Calculated properties

Crystal  Space group  Case  Functional  Remark  Result
CaZnSi₂O₆ clinopyroxene  -  Al substituting for Zn, in the growth that favours it most  r²SCAN with HSE06 band edges  -  defect formation energy at the valence band maximum (q = +1) -3.42 eV; defect formation energy at the valence band maximum (q = -1) 7.71 eV
C40 CrSi₂  P6₂22, no. 180  Al substituting for Si, in the growth that favours it most  r²SCAN with HSE06 band edges  further charges may be stable  defect formation energy at the valence band maximum (q = -1) 0.38 eV